{"formula": "a-SiO2 (4.1 OH/nm²)", "case": "O atom (in H3OSi; bonded to H and Si; accepting an H bond from O, donating an H bond to O) of the adsorbed product of the step O-SiH2I* + H2O → O-SiH2(OH)* + HI (earlier: SiH2I2 binds at O-H and loses I as HI), coverage 0.69 per nm²", "xc": "r2SCAN on r2SCAN+rVV10 geometries", "remark": "one small patch, and a learned potential made the glass; the surface is metastable, as it has a lower form; the product may have lower forms", "atoms-in-molecules (AIM) charge on O in the ground state [e]": -1.50, "Bader charge of O with the core hole (hole charge included) [e]": -0.91, "increase in the adsorbate's Bader electron population with the core hole (an overestimate of the charge transfer)": 0.16}